{"formula": "4H-SiC", "sg": "P63mc", "case": "nitrogen–nitrogen defect pair (N_i–N_i), ground-state configuration in each charge state", "xc": "HSE06", "remark": "it may have changed its form; not checked against measurements", "thermodynamic transition level ε(0/-2) relative to the valence band maximum under +2% biaxial strain in the (001) plane [eV]": 2.745}